MACE-MPA-0 (machine-learned potential) run on trigonal Ga4Al2As3Sb3 (P3m1, #156) finished: E_form = -0.24 eV atom⁻¹
DFT-LDA run on tetragonal ordered ZnS0.2Te0.8 (I-4, #82) finished: E_form = -0.48 eV atom⁻¹
DFT-LDA run on tetragonal AgCu2PbSe4 (I-42m, #121) (remark: doubtful: it includes the strain energy of another functional's geometry) finished: E_form = -0.01 eV atom⁻¹
SevenNet-0 (machine-learned potential) run on tetragonal LaYAl2O6 (P4/mmm, #123) finished: E_form = -3.28 eV atom⁻¹
r²SCAN run on In2BiTe (P4/mmm) finished: E_form = -0.20 eV atom⁻¹
r2SCAN+D3(BJ)+SOC run on orthorhombic Ti15Al6Bi2As (Fmmm, #69) (remark: doubtful: it includes the strain energy of another functional's geometry) finished: E_form = -0.38 eV atom⁻¹
rev-vdW-DF2 run on rhombohedral Bi2S2Se (R3m, #160) finished: E_form = -0.45 eV atom⁻¹
vdW-DF2 run on cubic SrGa6 (Pm-3m, #221) finished: E_form = 0.07 eV atom⁻¹
GGA-PBEsol run on orthorhombic WNbPt2 (Cmmm, #65) finished: E_form = -0.45 eV atom⁻¹
r2SCAN+SOC run on tetragonal Zr4TaC4 (I4/m, #87) (remark: doubtful: it includes the strain energy of another functional's geometry) finished: E_form = -0.92 eV atom⁻¹
GGA-PBEsol run on orthorhombic V2WRu3Si3 (Amm2, #38) finished: E_form = -0.42 eV atom⁻¹
AM05 run on monoclinic LuCuSSe (C2/m, #12) (remark: doubtful: it includes the strain energy of another functional's geometry) finished: E_form = -1.23 eV atom⁻¹
N12 run on tetragonal Zr2VAg (P4/mmm, #123) finished: E_form = 0.03 eV atom⁻¹
GGA-PBEsol run on tetragonal Mo2Ag2CoAl3 (P4mm, #99) finished: E_form = 0.10 eV atom⁻¹
GGA-PBEsol run on orthorhombic KAcCl4 (Imma, #74) finished: E_form = -2.36 eV atom⁻¹
r²SCAN run on monoclinic SnSTe (P2/m, #10) (remark: doubtful: it includes the strain energy of another functional's geometry) finished: E_form = -0.28 eV atom⁻¹
r2SCAN+rVV10 run on tetragonal Zn2CrSe4 (P-42m, #111) finished: E_form = -0.52 eV atom⁻¹
GGA-PBEsol run on orthorhombic La3CP (Cmcm, #63) finished: E_form = -0.63 eV atom⁻¹
PET-OMat-S (machine-learned potential) run on hexagonal Ru9Ni (P-6m2, #187) finished: E_form = 0.03 eV atom⁻¹
HSE run on PdNiIn4 (P4/mmm) finished: E_form = -0.37 eV atom⁻¹
r²SCAN run on cubic La3Au3Sb4 (I-43d, #220) finished: E_form = -1.10 eV atom⁻¹
r²SCAN run on monoclinic Mg2BeCd2HgSe6 (Pm, #6) finished: E_form = -0.89 eV atom⁻¹
rVV10 run on C14H18Ag2Cl4N2 (C2/m) finished: E_form = -0.21 eV atom⁻¹
MACE-MPA-0 (machine-learned potential) run on monoclinic Co4Ni3Al (P2/m, #10) finished: E_form = -0.10 eV atom⁻¹